| crystal | symmetry | theory | remark | ΔEf [eV atom⁻¹] |
|---|---|---|---|---|
| HgPtSeTe | No. 123 | LDA | doubtful: it includes the strain energy of another functional's geometry | -0.04 |
| Cr3GaMnSn | No. 99 | PBE | - | 0.14 |
| AgCuNi4Sn2 | No. 6 | PW91 | doubtful: it includes the strain energy of another functional's geometry | -0.03 |
| Y3V3Tl2C2 | P-4m2 | PET-OMat-S (machine-learned potential) | - | -0.10 |
| Cu2O4Sn | No. 227 | PBE | doubtful: it includes the strain energy of another functional's geometry | -0.83 |
| CdCs2I6Pb | No. 225 | PBEsol+D3 | - | -1.31 |
| MoSiC2 | P3m1 | r²SCAN | - | 0.13 |
| AlCo3 | Pm-3m | PBE | - | -0.18 |
| ordered RbAgSi0.5Ge0.5O3 | No. 5 | r²SCAN | - | -1.66 |
| ordered SrZr0.5Ti0.5O3 | No. 225 | r²SCAN | - | -3.55 |
| Dy2FeIr2Cu4 | R-3m | PBE | - | -0.29 |
| Bi2O6TiZn | No. 99 | PBE+D3(BJ) | - | -1.84 |